| Crystal | System | Functional | Remark | Result |
|---|---|---|---|---|
| clean TiN (100) facet | bis(ethylcyclopentadienyl)ruthenium adsorbed on a full inhibitor layer of butylsilane (bound by SiH3(nBu) → SiC4H11* + ½ H2; 5.6 per nm²), 1.78 nm² supercell, gas pressure 10 Pa | transition-state theory on optB88-vdW//r²SCAN+rVV10 | not checked against measurements; with estimated vibrations | log10 of the equilibrium fractional coverage by the intact molecule, ignoring reactions (250 °C) -9.1 |
| a-Al₂O₃ with a surface OH coverage of 7.2 per nm² | bis(acetylacetonato)dioxomolybdenum adsorbed on a full inhibitor layer of (dimethylamino)trimethylsilane (bound by SiMe3(NMe2) + H* → SiC3H9* + C2H7N; 2.7 per nm²), less one molecule per cell,, 1.11 nm² supercell, gas pressure 10 Pa | transition-state theory on ωB97M-V//r²SCAN+rVV10 | not checked against measurements; crowded by its periodic images; one patch of a glass that a learned potential made; the slab has a lower form; with estimated vibrations | log10 of the equilibrium fractional coverage by the intact molecule, ignoring reactions (250 °C) -1.5 |
| bare W(110) slab | MoF6 adsorbed on a full inhibitor layer of aniline (bound by aniline → C6H6N* + ½ H2; 2.7 per nm²), less one molecule per cell,, 1.48 nm² supercell, gas pressure 10 Pa | transition-state theory on optB88-vdW//r²SCAN+rVV10 | not checked against measurements; with estimated vibrations | log10 of the equilibrium fractional coverage by the intact molecule, ignoring reactions (400 °C) 0.0 |
| a-SiO₂ with a surface OH coverage of 4.1 per nm² | RuO4 adsorbed on a full inhibitor layer of (dimethylamino)dimethyl(octyl)silane (bound by SiMe2(nOct)(NMe2) + H* → SiC10H23* + C2H7N; 2.8 per nm²), less one molecule per cell,, 1.45 nm² supercell, gas pressure 10 Pa | transition-state theory on rev-vdW-DF2//r²SCAN+rVV10 | not checked against measurements; a better pose may have been missed; one patch of a glass that a learned potential made; the reference layer relaxed to a lower form; the slab has a lower form; with estimated vibrations | log10 of the equilibrium fractional coverage by the intact molecule, ignoring reactions (250 °C) -8.6 |
| bare tetragonal W₂N(001) (β-Mo₂N structure type) | bis(ethylcyclopentadienyl)ruthenium adsorbed, 1.46 nm² supercell, gas pressure 10 Pa | transition-state theory on optB88-vdW//r²SCAN+rVV10 | not checked against measurements; crowded by its periodic images; its electronic state is in doubt; the adsorbed molecule has a nearly broken bond; the slab has a lower form | log10 of the equilibrium fractional coverage by the intact molecule, ignoring reactions (250 °C) 0.0 |
| bare Cu(111) slab | TiI4 adsorbed on a full inhibitor layer of butanethiol (bound by BuSH → C4H9S* + ½ H2; 6.1 per nm²), less one molecule per cell,, 1.48 nm² supercell, gas pressure 10 Pa | transition-state theory on rev-vdW-DF2//r²SCAN+rVV10 | not checked against measurements; with estimated vibrations | log10 of the equilibrium fractional coverage by the intact molecule, ignoring reactions (400 °C) -8.7 |
| unpassivated a-HfO₂ slab without adsorbates | Mo(CO)6 adsorbed, 1.19 nm² supercell, gas pressure 10 Pa | transition-state theory on HSE06-D3(BJ)//r²SCAN+rVV10 | not checked against measurements; one patch of a glass that a learned potential made | log10 of the equilibrium fractional coverage by the intact molecule, ignoring reactions (250 °C) -2.8 |
| bare Ru(0001) slab | tris(acetylacetonato)ruthenium adsorbed on a full inhibitor layer of butanethiol (bound by BuSH → C4H9S* + ½ H2; 5.7 per nm²), 1.57 nm² supercell, gas pressure 10 Pa | transition-state theory on rev-vdW-DF2//r²SCAN+rVV10 | not checked against measurements; with estimated vibrations | log10 of the equilibrium fractional coverage by the intact molecule, ignoring reactions (250 °C) -9.9 |
| β-Si₃N₄(0001) with surface group densities of 6.0 nm⁻² (OH) and 6.0 nm⁻² (NH) | MoCl5 adsorbed on a full inhibitor layer of bis(dimethylamino)dimethylsilane (bound by SiMe2(NMe2)2 + H* → SiC4H12N* + C2H7N; 2.0 per nm²), 1.50 nm² supercell, gas pressure 10 Pa | transition-state theory on HSE06-D3(BJ)//r²SCAN+rVV10 | not checked against measurements; the slab has a lower form; with estimated vibrations | log10 of the equilibrium fractional coverage by the intact molecule, ignoring reactions (400 °C) -9.2 |
| hydroxylated m-ZrO₂(1̄11) with 4.5 nm⁻² bridging OH, after O-H* + MoO₂Br₂ → O-MoO₂Br* + HBr | H2 adsorbed, 1.33 nm² supercell, gas pressure 10 Pa | transition-state theory on optB88-vdW//r²SCAN+rVV10 | not checked against measurements | log10 of the equilibrium fractional coverage by the intact molecule, ignoring reactions (250 °C) -7.9 |
| disordered RuO₂ layer on Ru(0001), with 3.8 OH per nm² (a model of ruthenium's native oxide) | tetrakis(dimethylamido)zirconium adsorbed, 1.57 nm² supercell, gas pressure 10 Pa | transition-state theory on r²SCAN+rVV10 | not checked against measurements; includes a change of the surface's moments; includes a rearrangement of the surface; one patch of a glass that a learned potential made | log10 of the equilibrium fractional coverage by the intact molecule, ignoring reactions (250 °C) 0.0 |
| amorphous MoO₃ with an OH density of 4.1 nm⁻², as a model of native Mo oxide | H2O adsorbed on a full inhibitor layer of pyridine (bound by pyridine → C5H4N* + H*; 2.0 per nm²), 1.46 nm² supercell, gas pressure 10 Pa | transition-state theory on r²SCAN+rVV10 | this method missed its lab check on layers' densities and losses; a structure isn't fully relaxed; its electronic state is in doubt; one patch of a glass that a learned potential made | log10 of the equilibrium fractional coverage by the intact molecule, ignoring reactions (250 °C) -7.5 |
| (0001) surface of wurtzite CoO bearing 5.7 bridging OH groups per square nanometre, representing cobalt native oxide | bis(dimethylamino)dimethylsilane adsorbed, 1.40 nm² supercell, gas pressure 10 Pa | transition-state theory on HSE06-D3(BJ)//r²SCAN+rVV10 | not checked against measurements; includes a rearrangement of the surface | log10 of the equilibrium fractional coverage by the intact molecule, ignoring reactions (250 °C) -9.4 |
| uncovered cubic TaN(100) in a distorted form | pentakis(dimethylamido)tantalum adsorbed on a full inhibitor layer of aniline (bound by aniline → C6H6N* + ½ H2; 3.9 per nm²), less one molecule per cell,, 1.54 nm² supercell, gas pressure 10 Pa | transition-state theory on r²SCAN+rVV10 | not checked against measurements; its electronic state is in doubt; the ideal slab's distortion is peculiar to this cell; with estimated vibrations | log10 of the equilibrium fractional coverage by the intact molecule, ignoring reactions (250 °C) -6.1 |
| hydroxylated wurtzite ZnO(0001) (5.6 bridging OH/nm²) | bis(ethylcyclopentadienyl)ruthenium adsorbed on a full inhibitor layer of butanethiol (bound by BuSH + OH* → C4H9S* + H2O; 5.5 per nm²), 1.44 nm² supercell, gas pressure 10 Pa | transition-state theory on rev-vdW-DF2//r²SCAN+rVV10 | not checked against measurements; the polar slab has an unscreened field; with estimated vibrations | log10 of the equilibrium fractional coverage by the intact molecule, ignoring reactions (250 °C) -11.1 |
| 2×1 reconstruction of Si(100) with one NH₂ and one H coadsorbed on each dimer and NH₂ at the same end of every dimer in a row | tetrakis(ethylmethylamido)hafnium adsorbed, 1.18 nm² supercell, gas pressure 10 Pa | transition-state theory on r²SCAN+rVV10 | not checked against measurements; crowded by its periodic images | log10 of the equilibrium fractional coverage by the intact molecule, ignoring reactions (250 °C) -8.7 |
| bare Co(0001) slab | dicarbonyl(cyclopentadienyl)(ethyl)ruthenium adsorbed, 0.84 nm² supercell, gas pressure 10 Pa | transition-state theory on optB88-vdW//r²SCAN+rVV10 | not checked against measurements | log10 of the equilibrium fractional coverage by the intact molecule, ignoring reactions (250 °C) 0.0 |
| bare Ta(110) slab | bis(ethylcyclopentadienyl)ruthenium adsorbed, 1.23 nm² supercell, gas pressure 10 Pa | transition-state theory on optB88-vdW//r²SCAN+rVV10 | not checked against measurements; the adsorbed molecule has a nearly broken bond | log10 of the equilibrium fractional coverage by the intact molecule, ignoring reactions (250 °C) 0.0 |
| a-TiO₂ with a surface OH coverage of 4.1 per nm² | Mo(C6H6)2 adsorbed, 1.46 nm² supercell, gas pressure 10 Pa | transition-state theory on r²SCAN+rVV10 | not checked against measurements; a structure isn't fully relaxed; an electron probably moves on adsorption; one patch of a glass that a learned potential made; the adsorbed molecule is an ion | log10 of the equilibrium fractional coverage by the intact molecule, ignoring reactions (250 °C) -1.2 |